Q: What does PBEsol give for tetragonal Fe5Co5Al6Si4 [#82]?
A: The bulk modulus is 225 GPa.

Q: What does Boltzmann equation in PET-MAD, on a structure that the potential relaxed and DFT didn't give for BaMgPt2O6 [R-3] (temperature: 300)?
A: The share of the lattice thermal conductivity that is tunnelling between modes at 300 K by the Boltzmann equation in a learned potential is 1.11 %, the share of the heat-carrying phonons' scattering that is by four-phonon collisions at 300 K by the Boltzmann equation in a learned potential is 4.7 %, the free path beyond which half of the heat is carried at 300 K by the Boltzmann equation in a learned potential is 36.0 nm, the lattice thermal conductivity along a at 300 K by the Boltzmann equation in a learned potential is 12.67 W/(m K), the lattice thermal conductivity along b at 300 K by the Boltzmann equation in a learned potential is 12.67 W/(m K) and the lattice thermal conductivity along c at 300 K by the Boltzmann equation in a learned potential is 4.33 W/(m K).